Calculated properties

According to r2SCAN, Mn-doped Σ7 (21$\bar{3}$0)[0001] symmetric tilt grain boundary of hcp Ru (substitutional at a Ru site 2.0 Å from the GB plane, one solute per 0.61 nm²) (remark: this method missed its lab check) has an E$_{seg}$ relative to a substitutional site in bulk Ru (negative if bound) of -0.21 eV.

According to PBEsol, Zn at the coincidence interface of Ru(0001) with β-Si3N4(0001) (one solute atom per 1.58 nm², matched at 25:3 surface cells, rotated by 30°, Si3N4 strained by 2.6% and 2.6%) (remark: not checked against measurements; an idealized interface, with no sites tried inside the Si3N4) has a solute binding energy at the most stable site relative to a substitutional site in bulk Ru, negative if bound of -1.22 eV.